DFT results

We ran ωB97M-V//PBE0-D3(BJ) on the gas-phase reaction Cd(OEt)2 → Cd(OH)(OEt) + C2H4 (remark: not checked against measurements) and found that its reaction enthalpy at 298 K is 50.8 kJ/mol, its Gibbs energy of reaction at 298 K and 1 bar is 1 kJ/mol, its Gibbs energy of reaction at 500 K and 1 bar is -35 kJ/mol and its Gibbs energy of reaction at 700 K and 1 bar is -71 kJ/mol.

When the homogeneous gas reaction in which WCl5 and AlH3 swap ligands to yield WHCl4 and AlH2Cl is calculated with r²SCAN-D4//ωB97X-D3(BJ) (remark: not checked against measurements; strong spin-orbit coupling is left out), the reaction enthalpy at 298 K is -73.9 kJ/mol.